Simulation summary

formula & case & functional & avg. 1NN radial relaxation around the defect (+ outward, − inward) [Å] & maximum displacement of a host atom from its unrelaxed position [Å] \\
\hline
CrB-type NiB & neutral boron vacancy (VB), cell size N$_{atoms}$ = 24 & DFT-PBE & -0.014 & 0.103 \\